First-principles data

When Re4Ge7 [P-4c2] is calculated with r2SCAN shifted to the HSE06 gap, the real part of the refractive index at 589 nm with the electric field perpendicular to c is 5.41 and the RI at 589 nm (along c) is 6.36.
We ran r2SCAN+U shifted to the HSE06 gap on monoclinic TiF3 [C2/c, monoclinic] and found that its refractive index n at 589 nm for polarisation normal to (100) is 1.59, its real part of the refractive index for E ∥ b at 589 nm is 1.60 and its RI at 589 nm (along c) is 1.63.
We ran r2SCAN+rVV10 shifted to the HSE06 gap on CsBr2 [I4/mmm] and found that its real part of the refractive index at 589 nm with the electric field perpendicular to c is 1.66 and its RI at 589 nm (along c) is 3.76.
We ran r2SCAN+rVV10 shifted to the HSE06 gap on monoclinic Sc2OBr3 [C2/m, monoclinic] and found that its refractive index at 589 nm for light polarized at 10° to a is 1.08, its real part of the refractive index for E ∥ b at 589 nm is 2.62 and its n(589 nm) nearly ⊥ ab is 3.09.
When C3H10N10O2 [P-1] is calculated with r2SCAN+rVV10 shifted to the HSE06 gap, the refractive index at 589 nm for light polarized at 27° to a is 1.49, the principal refractive index at 589 nm (33° from b) is 1.84 and the principal refractive index at 589 nm (axis inclined 42° to c) is 1.98.
We ran r2SCAN+rVV10 shifted to the HSE06 gap on monoclinic KNaSc2Cl8 [P2/m, monoclinic] and found that its refractive index at 589 nm for light polarized at 33° to a is 1.71, its real part of the refractive index for E ∥ b at 589 nm is 1.78 and its principal refractive index at 589 nm (axis inclined 35° to c) is 1.83.
We ran r2SCAN shifted to the HSE06 gap on Sr2CaWO6 [P21/c] and found that its principal refractive index at 589 nm (axis inclined 10° to c) is 2.04, its real part of the refractive index for E ∥ b at 589 nm is 2.05 and its RI at 589 nm (almost normal to the bc plane) is 2.06.
When monoclinic KTlZn2Cl8 [C2/m, monoclinic] is calculated with r2SCAN+rVV10 shifted to the HSE06 gap, the real part of the refractive index for E ∥ b at 589 nm is 1.89, the refractive index n at 589 nm for polarisation normal to (100) is 1.90 and the RI at 589 nm (along c) is 1.94.
When C15H13KN2OS2 [P-1] is calculated with r2SCAN+rVV10 shifted to the HSE06 gap, the refractive index n at 589 nm for polarisation normal to (100) is 1.67, the principal refractive index at 589 nm (axis inclined 18° to c) is 1.94 and the principal refractive index at 589 nm (7° from b) is 2.21.
We ran r2SCAN+U shifted to the HSE06 gap on Co2Fe3V(PO4)6 [P1] and found that its principal refractive index at 589 nm (axis inclined 33° to c) is 2.09, its principal refractive index at 589 nm (55° from b) is 2.18 and its refractive index at 589 nm for light polarized at 52° to a is 2.20.
When orthorhombic Na2AlBr5 [Cmcm, orthorhombic] is calculated with r2SCAN+rVV10 shifted to the HSE06 gap, the refractive index na at 589 nm is 1.80, the real part of the refractive index for E ∥ b at 589 nm is 1.78 and the RI at 589 nm (along c) is 1.81.
We ran r2SCAN+rVV10 shifted to the HSE06 gap on KLiHgTe2 [I-4m2] and found that its real part of the refractive index at 589 nm with the electric field perpendicular to c is 3.17 and its RI at 589 nm (along c) is 3.15.
When CuScSnTe3 [P21/m] is calculated with r2SCAN+rVV10 shifted to the HSE06 gap, the principal refractive index at 589 nm (axis inclined 8° to c) is 5.32, the RI at 589 nm (almost normal to the bc plane) is 5.05 and the real part of the refractive index for E ∥ b at 589 nm is 5.67.
When CrBrCl2 [C2/m] is calculated with r2SCAN+U+rVV10 shifted to the HSE06 gap, the principal refractive index at 589 nm (axis inclined 11° to c) is 2.05, the refractive index at 589 nm for light polarized at 28° to a is 2.16 and the real part of the refractive index for E ∥ b at 589 nm is 2.21.
When IrS2Br [R-3m] is calculated with r2SCAN shifted to the HSE06 gap, the real part of the refractive index at 589 nm with the electric field perpendicular to c is 3.34 and the RI at 589 nm (along c) is 6.64.
When CsNaOsCl6 [C2] is calculated with r2SCAN+rVV10 shifted to the HSE06 gap, the principal refractive index at 589 nm (axis inclined 27° to c) is 1.81, the refractive index at 589 nm for light polarized at 29° to a is 1.86 and the real part of the refractive index for E ∥ b at 589 nm is 1.89.